* orthorhombic intermetallic AuCu3In (space group #74): GGA-PBEsol ΔHf -0.04 eV/atom
* tetragonal tantalum niobium antimonide Ta2NbSb (space group #131), neutral Ta-on-Nb antisite, calculated in a cell of 32 atoms: r²SCAN near-Fermi-level density of states (DOS, window half-width ≈ 0.4 eV) 0.517 states/eV per atom
* rhombohedral intermetallic Ag2GaAl4 (space group #166), Cd incorporated on the Ag sublattice, 1/8 substitution: r²SCAN near-Fermi-level density of states (DOS, window half-width ≈ 0.4 eV) 0.306 states/eV per atom
* hexagonal Sc4InC2S (space group #187): HSE near-Fermi-level density of states (DOS, window half-width ≈ 0.4 eV) 0.162 states/eV per atom
* Ti2Sn2SSe7 (space group P1), neutral Sn vacancy (next to 6 Se), 36-atom cell, from the pure elements: rVV10 defect formation energy 2.00 eV
* cubic ordered ScSe0.25S0.75 (space group #221): r²SCAN lattice parameter a 5.284 Å
* hexagonal intermetallic MgScPt (space group #189), (10-10) surface, 18.4 Å thick layer: HSE03 near-Fermi-level density of states (DOS, window half-width ≈ 0.2 eV) 0.597 states/eV per atom
* Cu3Au-type PtCu3, Ag incorporated on the Pt sublattice, 1/8 substitution: SG4 near-Fermi-level density of states (DOS, window half-width ≈ 0.4 eV) 0.413 states/eV per atom